DFT results

Compound; Case; Method; Length of the new O-C bond in the product [Å]
α-cristobalite SiO2 cut along the (101) plane and hydroxylated to 4.9 Q³ Si–OH groups per nm²; "etch step (*O)SiF3 + CHF3(g) → *OCHF2 + SiF4(g) (CHF3 breaking the last Si-O back bond; once the site has reacted with 2 HF), 1.63 nm² cell"; r2SCAN+rVV10; 1.35